First-principles data

Substitutional N on the O site (site 2 of 2) in SrTiO3 (P4/mmm) (8.33% N doping, +1% biaxial strain in the (001) plane) was studied in AM05, where its total magnetic moment per cell equals 1 μ_B and its maximum local spin moment equals 0.467 μ_B.
AuCu2AsSeS3 (Cm) was studied in PBE+D4, where its average DOS within approximately ±0.4 eV of the Fermi level equals 0.480 states/eV per atom and its mixing energy relative to AuCu2AsS4 and AuCu2AsSe4 in the P-42m structure equals -0.770 meV/atom.
A (001) film of PtCu2Al2 (about 13 Å thick ({110} on the underlying tetragonal axes)) was studied in PBE, where its lattice constant a equals 3.814 angstrom, its cell parameter along the b axis equals 8.066 angstrom, its mean nearest-neighbour distance equals 2.511 angstrom and its z_max − z_min of the atomic positions equals 11.82 angstrom.
ZrTiSi2 (Pmn21) was studied in PET-OMAD-S (machine-learned potential), where its Hill shear modulus equals 93.12 GPa and its isotropic Young's modulus in the Voigt–Reuss–Hill (VRH) scheme equals 229.1 GPa.
Within PBEsol, a neutral missing Zr atom in ZrTiO4 (I-4m2) (biaxially strained by -1% in the (001) plane, cell of 30 atoms) is found to have a total magnetic moment per cell of 4 μ_B and a maximum local spin moment of 0.855 μ_B.
YTiO3 (R3c) was studied in PBE (remark: doubtful: the average over energy may be far from the value at the Fermi level itself, and can even change the other way), where its degree of spin polarisation around E_F equals 78.40 %.
Within PET-OMat-S (machine-learned potential), the (001) surface of rock-salt HfN (Fm-3m) (13.6 Å film) is found to have a γ_surf of 1.10 J m-2.
Fe substituting for Mo in WMoSSe3 (Pmn21) (1 in 4) was studied in rVV10, where its total magnetic moment per cell equals 2 μ_B and its maximum local spin moment equals 2.004 μ_B.
Within PBE+D3(BJ), BeZn3S3Se (11-20) (P3m1) (film 5.6 angstroms in thickness) is found to have an electron affinity of 3.38 eV.
Within HSE06@PBE, W substituting for Nb in Li2TaNbO6 (R3) (1 in 4) is found to have a calculated width of the largest electronic gap close to E_F of 4.178 eV, a calculated E_LUMO − E_HOMO of 1.417 eV, a total magnetic moment per cell of 1 μ_B and a maximum local spin moment of 0.581 μ_B.
A neutral missing Nb atom in a sheet of PdNb2S6 (27-atom supercell) was studied in LDA (remark: doubtful: the average over energy may be far from the value at the Fermi level itself, and can even change the other way), where its average DOS within approximately ±0.4 eV of the Fermi level equals 0.205 states/eV per atom.
Within GFN1-xTB (tight binding), Al4P3As (Amm2) is found to have a volume of 21.4 Å³ per atom.
The (11-20) surface of Pb2SSe (R-3m) (4.3 Å film) was studied in PBE, where its mean nearest-neighbour distance equals 2.760 angstrom, its vertical distance between the film's topmost and bottommost nuclei equals 1.974 angstrom and its minimum distance between any two atoms equals 2.727 angstrom.
Within PBEsol, L12 MnZn3 (111) (Pm-3m) (film 8.8 angstroms in thickness) (remark: not the ground state; doubtful) is found to have a degree of spin polarisation around E_F of -25.72 %.
The (111) surface of Al2Ti (Fm-3m) (10.7 Å film) was studied in PBE (remark: doubtful: the cells may differ in a second way, such as a distortion that only some of them made, so their differences needn't come from the stated change), where its γ_surf equals 0.62 J m-2.
Within SevenNet-l3i5 (machine-learned potential), WGeSi (100) (I4mm) (film 9.8 angstroms in thickness) is found to have a γ_surf of 2.18 J m-2.